Simulation summary

Task: estimate the DD-PBE0 on HSE06 geometries result for the zinc-zirconium pair (ZnAl–ZrAl) in 2H-AlN (charge -1, spin 1/2, about Cs symmetry, nucleus: N with 3 Al at 1.86 to 1.87 Å and 1 Zr at 2.26 Å, 2.26 Å from the atom with the most spin).
Answer: isotropic part of the nitrogen-14 hyperfine tensor -2.69 MHz, axial part b of the ¹⁴N hyperfine interaction (A∥ = a_iso + 2b) 1.42 MHz, e²Qq/h (¹⁴N) 0.30 MHz and N↑ − N↓ in the atom's Voronoi cell 0.051 electrons